Calculated properties

With HSE06, we obtain for Nd2NiMnO6 double perovskite (remark: 4f levels left out) a calculated energy band gap of 2.9 eV.
Calculations on GdScO3 (space group R-3) with r2SCAN yield a mean atoms-in-molecules (AIM) basin volume for Gd of 14.8 Å^3, a mean atoms-in-molecules (AIM) basin volume for Sc of 8.6 Å^3 and a mean atoms-in-molecules (AIM) basin volume for O of 14.5 Å^3.
With r2SCAN, we obtain for AgAu2Bi2 (space group P4/mbm) an imaginary dielectric function ε_2 (interband only) at 0.5 eV of 64, an imaginary dielectric function ε_2 (interband only) at 0.75 eV of 55, an imaginary dielectric function ε_2 (interband only) at 1 eV of 47, an imaginary dielectric function ε_2 (interband only) at 1.25 eV of 37, an imaginary dielectric function ε_2 (interband only) at 1.5 eV of 34 and an imaginary dielectric function ε_2 (interband only) at 2 eV of 26.
With r2SCAN+U, we obtain for CrVO3 (space group P1) a formation energy from the elements of -2.4 eV atom⁻¹.
Calculations on GePTe (space group Pnna) with r2SCAN+rVV10 yield a m*_e (∥ layers) of 0.85 mₑ, a m*_DOS (electrons) of 0.91 mₑ, a N_c at 300 K of 2.2e+19 per cm³, an energy separation to the next conduction band of 0.15 eV, an effective mass (holes) of 1.4 mₑ and an in-plane hole mass of 1.2 mₑ.
With r2SCAN, we obtain for AgAl3As2Se2 (space group P-4m2) an in-plane (ab) electron effective mass of 0.17 mₑ and a m_e* along c of 0.21 mₑ.
With r2SCAN+rVV10, we obtain for Cs2NpTe3 (space group Cmcm) a m_e* along c of 0.056 mₑ and an electron effective mass along b of 48 mₑ.
With r2SCAN, we obtain for ZnGeAs2 (space group R3m) a reflectivity (450 nm) of 37 %, a reflectivity (550 nm) of 33 %, a reflectivity (633 nm) of 31 % and a reflectivity (650 nm) of 31 %.
Calculations on Nb3Mo2Ir (space group Cmmm) with r2SCAN yield a Nb 4d contribution to N(E_F) in states per eV per Nb atom of 0.31, a Mo 4d contribution to N(E_F) in states per eV per Mo atom of 0.39 and an Ir 5d contribution to N(E_F) in states per eV per Ir atom of 0.43.
With r2SCAN, we obtain for CeAsSe (space group Pnma) an imaginary dielectric function ε_2 (interband only) at 0.5 eV of 6.9, an imaginary dielectric function ε_2 (interband only) at 0.75 eV of 3.4, an imaginary dielectric function ε_2 (interband only) at 1 eV of 2.1, an imaginary dielectric function ε_2 (interband only) at 1.25 eV of 2.2, an imaginary dielectric function ε_2 (interband only) at 1.5 eV of 3.3 and an imaginary dielectric function ε_2 (interband only) at 2 eV of 7.9.
With r2SCAN, we obtain for Heusler Co2FeSn a mean atoms-in-molecules (AIM) basin volume for Co of 12.6 Å^3, a mean atoms-in-molecules (AIM) basin volume for Fe of 11.5 Å^3 and a mean atoms-in-molecules (AIM) basin volume for Sn of 16.2 Å^3.
Calculations on Ca2Ir3PdGa4 (space group P-4m2) with r2SCAN yield an electron occupation of the 5d subshell per iridium atom of 8.3, an E_F-referenced center of mass of the occupied Ir 5d partial DOS of -2.52 eV, an electron occupation of the 4d subshell per palladium atom of 9.3, an E_F-referenced center of mass of the occupied Pd 4d partial DOS of -3.49 eV, an electron occupation of the 4s subshell per gallium atom of 1.2 and an E_F-referenced center of mass of the occupied Ga 4s partial DOS of -6.97 eV.